AlGa5N6 in Cm, -3.6% (001) biaxial strain / HSE06@PBE / calculated band gap: 3.77 eV
Al3Ta3N8 in Pm, -1.5% biaxial strain in the (001) plane / PBEsol / average volume per atom: 13.1 Å^3/atom
CrAg4O4 in Cmcm / PBE+U / calculated E_CBM − E_VBM over the mesh k-points only (may exceed the true Eg, taken as 0 if below 0.1 eV): 0.00 eV
Mg5ZnSe6 in P4/mmm / r2SCAN / hole eff. mass (directional harmonic avg.): 0.510 m0 / GH: 46.10 GPa / Young's modulus E in the Hill approximation: 112.8 GPa / second-order elastic constant C11: 131.1 GPa / second-order elastic constant C12: 32.95 GPa
TiCoCuAl in P4mm, +1% uniaxial strain along [100] / PET-OMAD-S (machine-learned potential) / average volume per atom: 12.6 Å^3/atom
NbTi2Ge6 in C222 / PBE / average volume per atom: 16.2 Å^3/atom
VTa3O10 in Pm, at 10 GPa / GLLB-SC (remark: doubtful) / electron effective mass m*: 2.78 m0
TiGe in Fm-3m / LDA / second-order elastic constant C44: 7.70 GPa / Poisson's ratio νH in the Hill approximation: 0.379